DFT results

* Hf2TaS4Se2 (Cm): HSE06+D3(BJ) theoretical E_gap 0.0 eV
* AlZnNO (Pca21), (100) face, 8.2-Å-thick slab: r2SCAN+D3(BJ)-ATM E_vac − E_CBM 3.5 eV
* LiP (P21/c), tellurium dopant on a phosphorus site (TeP) (4-fold site), on 1 of 32 sublattice sites: r2SCAN meta-GGA total spin moment per cell 1 Bohr magnetons, maximum local spin moment 0.235 Bohr magnetons
* AlZr4As (P4/mcc), neutral missing zirconium atom (VZr), 24-atom simulation cell: HSE06 hybrid DFT N(E) within ~0.4 eV of E_F 0.622 states/eV per atom
* Bi3Au2 (P63/mmc), (0001) face, 13.3-Å-thick slab: DFT-LDA (remark: doubtful: it includes the strain energy of another functional's geometry) surface energy per unit area 0.8 J m⁻²
* Al3Ga2P5 (Cm): r2SCAN meta-GGA median optical transition energy E_med 5.109 eV
* TaTi2Ge2 (P4/mbm): PET-OMat-S (machine-learned potential) K_0 150 GPa
* GaCdZnAgTe4 (Pm): HSE06 hybrid DFT E_f -0.4 eV per atom
* MgLi2I4 (Cmmm): DFT-LDA theoretical widest DOS gap near the Fermi level E_F 3.398 eV, theoretical highest occupied to lowest unoccupied eigenvalue gap 3.398 eV
* Al3Ga2P4As (Imm2), neutral arsenic antisite on the aluminum site (AsAl) (site 2 of 3), 30-atom simulation cell: HSE06 hybrid DFT theoretical widest DOS gap near the Fermi level E_F 0.781 eV
* TaMo3SeS5Te2 (Cm): r2SCAN+D3(BJ) theoretical density 6.525 g/cm3, mean nearest-neighbour distance 2.472 Å, a 26.62 Å, lattice parameter b 3.266 Å, unit cell dimension c 5.731 Å, lattice parameter β (conventional cell) 100.2 deg
* Y2RhPd (Fm-3m), (110) surface, 4.8 Å film: r2SCAN meta-GGA (remark: doubtful) N(E) within ~0.2 eV of E_F 0.513 states/eV per atom
* CuClI (P-1): DFT-LDA N(E) within ~0.2 eV of E_F 0.536 states/eV per atom
* ZnTi2N (Cmcm), (001) face, 6.2-Å-thick slab: DFT (PBEsol) workfunction 3.9 eV
* In3Te4 (R-3m), gallium dopant on an indium site (GaIn) (site 1 of 2), on 1 of 12 sublattice sites: rVV10 N(E) within ~0.4 eV of E_F 0.341 states/eV per atom
* Ga4Si2SeS (I-4): vdW-DF2 harmonic mean of the directional hole effective masses 0.090 m_0, shear modulus (VRH average) 28.86 GPa, isotropic Young's modulus in the Voigt–Reuss–Hill (VRH) scheme 71.33 GPa, frequency of the highest optical mode at Γ in the computed cell 373.9 cm^-1, Poisson's ratio (Hill) 0.236, longitudinal acoustic velocity (polycrystalline average) 4.750 km/s
* NiCo3Mn4 (I4/mmm): r2SCAN meta-GGA average volume per atom 12 Å^3/atom
* Ir6TaHf (Fm-3m): HSE06 hybrid DFT (remark: doubtful: it includes the strain energy of another functional's geometry) E_f -0.9 eV per atom
* Cu2GaAlO4 (Imm2), Hg substituting for Cu (site 2 of 3), 1 in 8: DFT (PBEsol) total spin moment per cell 0.968 Bohr magnetons, maximum local spin moment 0.169 Bohr magnetons
* D019 Ir3Mo, beryllium dopant on an iridium site (BeIr), on 1 of 18 sublattice sites: DFT (PBEsol) energy of substitution 0.6 eV
* Ga2In2SSe3 (Pm): HSE06+D3 average volume per atom 27 Å^3/atom
* Ti2Pt3Ni3 (Pmmm): AM05 N(E) within ~0.4 eV of E_F 0.589 states/eV per atom
* Zr3Au3Cu2 (P-62m): r2SCAN meta-GGA N(E) within ~0.4 eV of E_F 0.844 states/eV per atom
* NiCoTiZrGe2 (Pm): DFT-LDA (remark: doubtful: it includes the strain energy of another functional's geometry) alloy formation enthalpy from the Pmc21 parent compounds Zr2CoNiGe2 and Ti2CoNiGe2 16.69 meV atom⁻¹
* VLuO3 perovskite, (100) face, 11.1-Å-thick slab: HSEsol theoretical E_gap 2.3 eV
* Ni (Fm-3m), (111) face, 14.0-Å-thick slab: DFT (PBEsol) N(E) within ~0.2 eV of E_F 1.733 states/eV per atom, spin polarisation in the vicinity of the Fermi level -80.61 %, maximum local spin moment 0.671 Bohr magnetons
* Ta5WPt2 (P-4m2): EAM (force field) average volume per atom 18 Å^3/atom
* Sc2C3N6 (C2/m): r2SCAN meta-GGA average electron effective mass 0.85 m_0
* Cr2VScO6 (R3): PBEsol+DMFT largest paramagnetic-state d-shell local moment at long times 2.893 Bohr magnetons, maximum equal-time d-shell moment 3.036 Bohr magnetons
* PtNi4Sc (Cmmm): DFT (PBEsol) (remark: doubtful: the cell and its end members may not have kept one structure) alloy formation enthalpy from the P6/mmm parent compounds ScNi5 and ScPt5 -63.02 meV atom⁻¹
* Hg2Cd2SSe3 (P3m1): HISS theoretical E_gap 0.9 eV
* half-Heusler PtDySb: HSE06 hybrid DFT N(E) within ~0.2 eV of E_F 2.195 states/eV per atom, spin polarisation in the vicinity of the Fermi level -99.99 %, maximum local spin moment 5.018 Bohr magnetons